Simulation summary

Crystal & System & Method & Remark & min. O-Ti bond distance [Å] & Longest O–Ti bond length [Å] & O–Si bond length to the adsorbate [Å] \\
\hline
hydroxylated anatase TiO2(001), with 4.7 terminal OH per nm² & surface O atom (bonded to 2 Ti, and to Si of the adsorbate; 0.7 Å below the adsorbate-free surface's top heavy atom) beside intact adsorbed SiHCl3, coverage 0.78 per nm² & r2SCAN+rVV10 & the real surface's full reconstruction is left out & 2.05 & 2.14 & 1.65 \\